According to MACE-MPA-0 (machine-learned potential), melilite-type La2Si3N4O3 has a formation energy from the elements of -2.21 eV per atom.